Calculated properties

the vapor-phase conversion of Ti(CH3)3I and Al(CH3)3 into Ti(CH3)4 and Al(CH3)2I by exchange of ligands was studied in r2SCAN-D4//ωB97X-D3(BJ) (remark: not checked against measurements), where its reaction enthalpy at 298 K equals 30.6 kJ/mol.
The reaction O-H* + (O)2InMe* → (O)3In* + CH4 (later ligand exchange; following O-H* + InMe3 → O-InMe2* + CH4 and then O-H* + O-InMe2* → (O)2InMe* + CH4; the grafted In is bonded to two O and one OH of the surface) on hydroxylated α-Al2O3(0001) surface bearing 15.3 bridging OH per nm² (simulation cell of area 1.37 nm²) was studied in transition-state theory on rev-vdW-DF2//r2SCAN+rVV10 (remark: r2SCAN+rVV10 missed its lab check on barriers), where its log10 of the rate constant of crossing the barrier in s⁻¹ (from the start of the path, 100 °C) equals -13.1, its log10 of the rate constant of crossing the barrier in s⁻¹ (from the start of the path, 200 °C) equals -7.7, its log10 of the rate constant of crossing the barrier in s⁻¹ (from the start of the path, 300 °C) equals -4.1 and its log10 of the rate constant of crossing the barrier in s⁻¹ (from the start of the path, 400 °C) equals -1.7.
Within DFT-HSE06, an interstitial Ta atom in orthorhombic Si2CN4 (space group Aea2) (remark: a lower state may be missing; a charge may not be stable; a further charge may be stable; the carriers may be the host's own; this method missed its lab check) is found to have a highest stable charge of 4 e.
The reaction Zr-O + CH3OH → Zr-OCH3 + H-O of one molecule with one Zr-O bond in ZrO2 (amorphous) (site: 2.38 Å Zr–O bond (typical), attacked Zr CN 6 (O), leaving O with 4 Zr neighbours at 86°, 92° and 92° to the bond, end point of the reaction) was studied in r2SCAN+rVV10 (remark: a learned potential made the glass; other bonds change too; the molecule splits at another bond first), where its distance from the attacked Zr to the leaving O equals 3.18 Å, its distance from the attacked Zr to the molecule's O equals 2.11 Å, its distance from the molecule's O to the transferred H equals 3.49 Å and its distance from the leaving O to the transferred H equals 0.97 Å.
Within rev-vdW-DF2, Rh(CH2CHCH2)(CO)2 adsorbed on CO-precovered Rh(211) with 7.5 CO per nm² (A = 1.07 nm²) (remark: this method missed its lab check on clean surfaces; the layer rearranges into a higher form than its reference, and a lower one may exist) is found to have an adsorption energy (negative if bound) of -2.68 eV.
Within r2SCAN+rVV10, an N atom (bonded to C and Ta, and to Ru of the surface) of intact adsorbed Ta(NtBu)(NEt2)3 on bare Ru(0001) slab (0.63 nm⁻² coverage) is found to have a bond length N-C of 1.48 Å, a bond length N-Ta of 1.93 Å, a bond length N-Ru (to the surface) of 2.11 Å and a height above the adsorbate-free surface's top heavy atom of 2.2 Å.
Randomly placed Ag atoms on Al sites in NiAl (space group Pm-3m) (6.1 per 100 lattice sites, or 12% of the Al sites) was studied in DFT-PBEsol, where its root-mean-square displacement of the atoms from their lattice sites equals 0.09 Å and its largest principal strain against the perfect crystal at equal volume (in any cell, uncertain by up to 2 points) equals 0.8 %.
the post-reaction complex for the gas-phase ligand metathesis TaH(CH3)2Cl2 + BH3 → TaH2(CH3)Cl2 + BH2CH3 (S = 0) was studied in ωB97X-D3(BJ), where its Ta-H Mayer bond order (longer additional bond between the two reactants) equals 0.22 and its total Hirshfeld charge on the first reactant's atoms equals 0.05 e.
Cleavage through a sheet of interstitial H in the (110) plane of InP (space group F-43m) (2.03 H per nm² or 1 per 2 primitive cells of the plane, neutral cell, cut between atomic planes 2.09 Å apart, with In and P outermost on both sides, with H on the relaxed surface after cleaving) was studied in DFT-r2SCAN, where its Bader charge of H equals -0.45 e, its shortest H-P distance equals 1.416 Å, its height of H above the outermost host atom equals 0.65 Å and its magnetic moment of H equals 0.00 μB.
O split-off from surface-bound PtO(cod) on Pt(111), leaving Pt(cod)* and O* (cod: 1,5-cyclooctadiene) was studied in optB88-vdW//rev-vdW-DF2 (remark: the same calculation in rev-vdW-DF2 missed its lab check), where its activation barrier from the adsorbed reactant equals 0.14 eV.
Within PBEsol on r2SCAN+rVV10 geometries, a shorted capacitor of polar (Pca21) ZrO2 (001) between Mo(110) electrodes (8 cation planes thick, bcc Mo strained to fit the film, abrupt single-domain model, polarization counted from cubic fluorite, with 1/2 H added for each outermost cation at its top interface) (remark: not checked against measurements) is found to have a difference between the polarities in the two interfaces' mean electron barrier (polarized up minus down) of -0.10 eV and an energy difference between the polarities (polarized up minus down) of -0.14 J/m².
Within HSE06 on r2SCAN geometries, an O atom (bonded to 2 In and 2 Zn at 1.99 to 2.31 Å) in amorphous In-Ga-Zn oxide (In:Ga:Zn = 5:1:6) (defect-free, quenched sample 6) (remark: such values missed their lab check; a learned potential made the glass) is found to have a quadrupole coupling C_Q of ¹⁷O of 6.15 MHz.
Within PBEsol ΔSCF on r2SCAN geometries, a N atom occupying an O lattice site paired with an O vacancy in zircon-type ZrSiO4 (charge -1, atom: O with 1 Si at 1.64 Å and 2 Zr at 2.10 to 2.31 Å, 2.5 Å from the defect) (remark: such values missed their lab check) is found to have a core-level O 1s binding-energy shift (relative to the perfect crystal) of -0.58 eV.
Within r2SCAN+rVV10, the etch step (*O)SiF3 + HCl(g) + NH3(g) → *OH + NH3(g) + SiClF3(g) (HCl breaking the last Si-O back bond, with NH3 as the proton's relay; once the site has reacted with 2 HF) on amorphous SiO2 with 4.1 OH per nm² (at the Si that starts bonded to F at 1.56, F at 1.57, F at 1.57 and O at 1.60 Å, whose 1.60 Å bond breaks, 1.45 nm² cell) (remark: a proton is already shared or passed in the adsorbed state; one patch of a glass that a learned potential made; one site of one small amorphous model; the saddle covers only a later part of the step; the surface is metastable, as it has a lower form) is found to have a zero-point correction to the activation barrier (from the adsorbed state) of -0.08 eV.
Within PBEsol ΔSCF on r2SCAN geometries, a Be atom occupying a Hf lattice site in monoclinic HfO2 (space group P21/c) (charge 0, atom: O with 1 O at 1.49 Å and 1 Hf at 2.13 Å, 1.9 Å from the defect) (remark: such values missed their lab check; metastable, as the same atoms form a lower defect) is found to have a core-level O 1s binding-energy shift (relative to the same site in the perfect crystal) of 1.45 eV and a core-level O 1s binding-energy shift (relative to the mean over O's sites in the perfect crystal) of 1.21 eV.
WS2 (space group P63/mmc) (2H polytype, in tension along [2-1-10], other stresses relaxed) was studied in r2SCAN+rVV10 (remark: the structure may change to another form before the highest stress), where its true tensile stress (at 20% tensile strain) equals 21.1 GPa, its true tensile stress (at 22.5% tensile strain) equals 21.5 GPa and its true tensile stress (at 25% tensile strain) equals 21.1 GPa.
Within DFT (LDA), the P21/c monoclinic phase of HfO2 with Ba dopants on 6.25% of cation sites and Ta co-dopants on 12.5% (zero stress, one Hf26Ta4Ba2O64 special quasirandom structure (SQS)) is found to have a mean static permittivity (at fixed strain) of 20.1, a lowest principal static permittivity (at fixed strain) of 15.8, a middle principal static permittivity (at fixed strain) of 21.5 and a highest principal static permittivity (at fixed strain) of 22.9.
An Al atom occupying a Ga lattice site paired with a Ga vacancy in monoclinic InGaZnO4 (space group P2/m) (no cation disorder, net spin moment per supercell 1 μB in charge state 0 and 0 μB in charge state -1) was studied in DD-r2SCAN (remark: one charge is never the lowest (negative U)), where its transition level above valence band (0/-1) equals 2.46 eV and its transition level below conduction band (0/-1) equals 1.63 eV.
Within rev-vdW-DF2, adsorbed SiH3SiH2 on the mixed Co/Si-terminated (100) surface of CoSi with an ethylcyclopentadienyl (EtCp) precoverage of 1.9 per nm² (A = 1.56 nm²) (remark: this method missed its lab check on clean surfaces) is found to have a formation energy (against SiH4(g) and H2(g)) of -2.45 eV.
Within transition-state theory on HSE06-D3(BJ)//r2SCAN+rVV10, the reaction C2H2(g) → C2H2* (addition to dangling bonds; one C atom bonds to each site) at two top atoms that face each other across a trough (bare C and bare C) on otherwise H-passivated C(110) diamond surface (surface supercell of 1.07 nm²) (remark: r2SCAN+rVV10 missed its lab check on barriers) is found to have a log10 of the rate of crossing the barrier in s⁻¹ (from the gas at 1 Torr, per free site, 700 °C) of 1.9, a log10 of the rate of crossing the barrier in s⁻¹ (from the gas at 1 Torr, per free site, 900 °C) of 2.2, a log10 of the rate of crossing the barrier in s⁻¹ (from the gas at 1 Torr, per free site, 1100 °C) of 2.4 and a log10 of the rate constant of crossing the barrier in s⁻¹ (from the adsorbed state, 700 °C) of 8.9.
The etch step NF3(g) → F (on 1 Ga) + NF2 (on 1 Sb) (NF3 breaking its N-F bond) on GaSb(110) (clean surface) (in-plane cell area of 1.58 nm²) was studied in RPBE//r2SCAN+rVV10 (remark: not checked against measurements), where its adsorption energy before reaction (negative if bound) equals 0.14 eV and its reaction energy (from the separated reactants to the product) equals -1.59 eV.
Within DFT-HSE06, C on Si's site near the interface of SiO2 on Si3N4 (1.8 Å into the amorphous SiO2 from interface 2, at a site bonded to 1 N + 3 O) (remark: one site in one model; a metastable level; includes a wider rearrangement of the stack; its depth differs with its charge; this method missed its lab check) is found to have a transition level above valence band of amorphous Si3N4 (-1/-2) of 2.85 eV, a transition level below conduction band of amorphous Si3N4 (-1/-2) of 1.59 eV, a transition level above valence band of amorphous SiO2 (-1/-2) of 5.19 eV and a transition level below conduction band of amorphous SiO2 (-1/-2) of 2.28 eV.
outdiffusion of atomic chlorine at the aluminum/ruthenium-terminated RuAl(110) surface (Cl coverage 1.3 nm⁻², outward, lowest-energy site at 2.15–4.3 Å depth → lowest-energy surface site) was studied in RPBE on rescaled rev-vdW-DF2 geometries (remark: not checked against measurements; metastable, as a structure with a displaced host atom lies lower; the saddle leads to a state with a displaced host atom; not the effective barrier, as the route passes a lower minimum that would trap the atom), where its energy of the saddle point relative to the starting site (without zero-point energy) equals 0.49 eV.
Within DFT-r2SCAN, polar orthorhombic (Pca21) Hf0.5Zr0.5O2 with Ba on 3.12% of the cation sites and Ta on 6.25% of the cation sites (stress-free, one quasi-random Zr15Hf14Ta2BaO64 cell, uniform polarization reversal with the polar and spacer layers swapping roles) (remark: not checked against measurements) is found to have a switching barrier of 51.4 meV per formula unit, an energy of the reversed state relative to the start, with the dopants left in place of -0.2 meV per formula unit and a spontaneous polarization (half the charge switched along c) of 51.4 μC/cm².